DFT results

Crystal	Symmetry	Case	Method	Remark	Result
a-InGaZnO (In:Ga:Zn = 1:3:6)	-	O atom (bonded to 1 In and 3 Zn; 3.47 Å from the defect) at an O vacancy (charge +2; the missing O was bonded to 1 Ga and 3 Zn; nearest metals Zn at 2.3 Å, Zn at 2.5 Å, Zn at 2.6 Å, Ga at 2.8 Å and Zn at 3.2 Å)	LAK on r²SCAN geometries	such values missed their lab check; a learned potential made the glass; includes a lasting rearrangement of the glass	C_Q(¹⁷O) 2.34 MHz
the reaction C2H5* → C2H4* + H* on Al-terminated Ni2Al3(10-11)	-	-	rev-vdW-DF2	-	C-H bond length in the transition state (breaking bond) 2.02 Å; TS imaginary mode frequency with a frozen slab (absolute value) 237 cm-1; net QTAIM charge on the adsorbate in the transition state -0.83 e; ZPE(TS) − ZPE(reactant state) -0.15 eV
SiH3Cl adsorbed on Si-terminated Mo3Si(110) precovered with 5.9 I per nm²	-	1.35 nm² cell	RPBE//rev-vdW-DF2	the same calculation in rev-vdW-DF2 missed its lab check on clean surfaces	adsorption energy E_ads (negative = bound) 0.11 eV
4H-SiC	-	complex formed by a Ti substitutional on Si and a S substitutional on C, 4H polytype, charge +1, spin 1/2, on the quasi-cubic site of C and the quasi-cubic site of Si, about Cs symmetry, nucleus: Si with 4 C at 1.83 to 1.91 Å, 3.23 Å from the atom with the most spin, mean of 2 alike	r²SCAN on HSE06 geometries	not fully relaxed	Voronoi spin population of the atom 0.007 electrons
Ga3AlP4	P-43m	Ag on Al's site, an ordered alloy	hybrid DFT (HSE06)	-	emission linewidth at 300 K for electron capture by the -1 charge state 0.24 eV
one oxygen atom introduced into the amorphous W2C structure	-	average over simulation cells, without tunneling correction	r²SCAN + harmonic transition-state theory	not checked against measurements; an unconverged hop may be higher; a most stable site has a host atom moved to another place, and a lower one may have been missed; for H in metallic glasses such barriers are mostly above the measured ones; a learned potential made the glass; may be off by several orders of magnitude	log10 of the diffusion coefficient in m²/s at 25 °C -53.6; log10 of the diffusion coefficient in m²/s at 100 °C -44.2; log10 of the diffusion coefficient in m²/s at 400 °C -27.4
HfO2	Pca21	complex formed by a Zr substitutional on Hf and a Ta substitutional on Hf, charge -1, spin 1, about C1 symmetry, nucleus: O with 2 Hf at 2.03 to 2.10 Å and 1 Zr at 2.16 Å, 3.56 Å from the atom with the most spin	r²SCAN on HSE06 geometries	the electron may be partly the host's own	electric quadrupole interaction constant eQV_zz/h of O-17 1.50 MHz; Voronoi spin population of the atom 0.030 electrons
MgZnO2 (Pmc21) with 6.25% of the O sites occupied by H (2.6×10²¹ cm⁻³)	-	ordered alloy, periodic array of neutral dopants, site beside 2 Mg and 2 Zn, at the undoped r2SCAN lattice, site symmetry m	DFT (r2SCAN)	not checked against measurements; another form is close in energy, and other methods may prefer it	change in Fermi level penetration into the conduction band caused by the spin–orbit interaction (undoped host, rigid-band model, matched electron concentration) -0.001 eV
bixbyite (Ia-3) In2O3 with a hydroxylated (111) face carrying bridging OH at an areal density of 3.4 nm⁻²	-	C atom (in C2H3O2; bonded to 2 O and C) of reacted acetic acid (split into C2H3O2 (on In) and H (on O)), surface coverage 0.56 nm⁻²	r²SCAN ΔSCF on r²SCAN+rVV10 geometries	other products may be lower; less sure, as electrons probably drifted into a level that the hole pulls down	C 1s binding energy (referenced to the vacuum level of the adsorbate-free surface, calibrated to one measured line) 293.05 eV
planar-constrained hexagonal h-Zn0.67Mg0.33O with 4.17% of the cations replaced by Ca	-	unstressed, disorder represented by a single Zn30Mg16Ca2O48 quasirandom cell	r²SCAN+rVV10	not checked against measurements	energy relative to the wurtzite phase 36.9 meV per formula unit
Al vacancy in the interfacial region of pseudomorphic Al0.25Ga0.75N on GaN(0001)	-	Al0.25Ga0.75N side of interface 2, which is the N-polar (000-1) face of GaN, 1.0 Å in, 4 N nearest neighbours	hybrid DFT (HSE06)	one site in one model; this method missed its lab check	effective Hubbard correlation energy U of the defect at charge -1 0.39 eV; effective Hubbard correlation energy U of the defect at charge -2 0.41 eV
bare Pd(111)	-	Ti atom (in Cl3Ti; bonded to 3 Cl, and to 3 Pd of the surface) of the adsorbed product of the step TiCl4 → TiCl3* + Cl*, coverage 0.95 per nm²	r²SCAN+rVV10	the product may have lower forms	d(Ti–Cl) 2.29 Å; min. Ti-Pd bond length (to surface) 2.51 Å; longest adsorbate–surface Ti–Pd bond 2.53 Å; z coordinate relative to the highest non-hydrogen atom of the slab without adsorbate 1.9 Å
wurtzite GaN	-	complex formed by an interstitial Be atom and a Mg substitutional on Ga, charge +1, atom: N with 1 Be at 1.66 Å, 3 Ga at 1.99 to 2.06 Å and 1 Mg at 2.11 Å, 1.7 Å from the defect	PBEsol ΔSCF on r²SCAN geometries	such values missed their lab check	N 1s BE shift vs. pristine crystal 0.59 eV
a-InGaZnO (In:Ga:Zn = 2:1:3)	-	Zn atom (bonded to 4 O; 3.67 Å from the defect) at an O vacancy holding one H (charge -1; as H on metal; the missing O was bonded to 3 In and 1 Zn; nearest metals In at 2.0 Å, In at 2.1 Å, Zn at 2.4 Å, Zn at 3.2 Å and Zn at 3.2 Å)	HSE06 on r²SCAN geometries	such values missed their lab check; a learned potential made the glass; it may ionize in a larger cell; metals trap two of the electrons, and in HSE06 such forms are almost never as stable as charge +1; includes a lasting rearrangement of the glass	⁶⁷Zn NMR quadrupolar coupling parameter C_Q -23.0 MHz
InP (F-43m) with Al on 1.56% of the In sites (3.1×10²⁰ cm⁻³)	-	periodic array of neutral dopants, at the undoped r2SCAN+rVV10 lattice, no spin-orbit coupling	DFT (r2SCAN)	not checked against measurements	no. of free carriers per dopant (host conduction or valence band) 0.00
silicon–silicon bond cleavage of SiH3–SiH3 by F⁻ in water, modelling silicon	-	etchant 1 mol dm⁻³, 1 additional explicit solvent water, associative mechanism	LC-ωPBE-D3(BJ)/SMD//B3LYP-D4	this method missed its lab check; no saddle was found, so a constrained structure stands in for it; with so few waters the separated reactants lie too high, so the etchant seems too reactive	ΔG(isolated reactants → TS3) at 25 °C with the Si-O bond forming in TS3 72.3 kJ/mol
amorphous-phase As2Se3	-	reaction Se-Se + H2O → Se-OH + H-Se of one molecule with one Se-Se bond, at one 2.46 Å bond picked for a low transition state, with the attacked Se bonded to 1 As and 1 Se, and the leaving Se to 1 As and 1 Se at an angle of 80° to the bond	PBE0-D3(BJ) on r²SCAN+rVV10 geometries	a learned potential made the glass	calculated E_g (Γ point, unreacted cell without the molecule) 2.58 eV; calculated Γ-point electronic gap of the cell in the initial state (molecule in place, not yet reacted) 2.53 eV; calculated Γ-point band gap of the cell at the transition state 2.55 eV; calculated Γ–Γ gap of the periodic cell in the product configuration 2.60 eV
ZnInGaO4	R3m	Ag substitutional on Zn, ordered host, defect charge +1, defect density 1E20/cm³, carrier scattering of phonons omitted, direction-averaged	PBEsol (partly with r²SCAN force constants) + T-matrix and Boltzmann transport	the same calculation in r2SCAN missed its lab check on dopants that give free carriers; the defect's scattering is probably a little low; the real, disordered material conducts heat much less well; probably a little high, from the phonon mesh	lattice thermal conductivity reduction at 300 K 22 %; added lattice thermal resistivity Δ(1/κ_L) at 300 K 13 m K/kW
Ir(111) with fcc-site O at one-quarter-monolayer coverage in a (2×2) arrangement	-	band of the bend of CH bonded to two C and Ru (mixed with the C-C stretch of CH bonded to two C and Ru; the 2nd highest in wavenumber of 6 such; one mode per cell) at the reacting site after the step Ru(EtCp)2 → C14H17Ru* + H* (Ru(EtCp)2 dissociates at a C-H bond of an ethyl's CH3), cell area 1.0 nm²	r²SCAN+rVV10	not checked against measurements; the product may have lower forms	surface-normal component of the infrared intensity per cell 0.2 km/mol
clean RuO2(110) surface	-	ordered monolayer of the phosphonic acid C6H7O3P (R-PO(OH)2 → RPO3H* + H*, R = phenyl, H* on a surface anion), 2-molecule cell, 5.1 molecules/nm²	BEEF-vdW on rev-vdW-DF2 geometries	not checked against measurements; r2SCAN+rVV10's magnetism here may be an artefact	work function Φ of the uncoated substrate 5.78 eV
SiH4 adsorbed on Si-terminated IrSi(011) (axes b < a < c) precovered with 8.9 Cl per nm²	-	1.57 nm² cell	RPBE//rev-vdW-DF2	the same calculation in rev-vdW-DF2 missed its lab check on clean surfaces; an adsorbed state may be short-lived	weakening of adsorption relative to the clean surface (positive if weaker) -0.05 eV
amorphous InGaO_x (In/Ga = 1/1)	-	O atom (neighbours Ga at 1.97 Å (which has 6 O), In at 2.14 Å (6 O), In at 2.23 Å (6 O), In at 2.47 Å (5 O); 3.54 Å from the defect) at an O vacancy holding one H (charge -1; as H on metal; the missing O was bonded to 3 In and 1 Ga; nearest metals Ga at 1.7 Å, In at 2.0 Å, In at 2.4 Å, In at 2.7 Å and In at 2.9 Å)	r²SCAN ΔSCF	not checked against measurements; a learned potential made the glass; the structure isn't a minimum in HSE06; it may ionize in a larger cell; metals trap two of the electrons, and in HSE06 such forms are almost never as stable as charge +1; without the cell's charged background, about 0.2 eV higher per unit of positive charge	ΔBE(O 1s) relative to the O mean in the defect-free film -0.93 eV
adsorbed MoCl5 on bare Cu(100)	-	molecular adsorbate, areal density 0.99 nm⁻²	vdW-DF2	-	shortest Cl(adsorbate)-Cu(surface) bond length 2.39 Å
otherwise clean InAs(001)-β2(2×4)	-	reaction C2H5* → H* + C2H4(g) (β-hydride elimination; the group's β H atom goes to a surface As atom that is bonded to its site) at a threefold atom at the trench's edge and the dimer atom that it bears (In-C2H5 and bare As), 2.96 nm² cell	r²SCAN+rVV10	-	transition-state interatomic distance of the H–As bond made in the reaction 1.61 Å; d(C–H) at the TS (bond cleaved) 1.75 Å; R(In-C) in the transition-state geometry, shorter of the two bonds broken 2.32 Å; R(In-C) in the transition-state geometry, longer of the two bonds broken 3.10 Å; lower-bound estimate of the transition structure's imaginary frequency 677 cm-1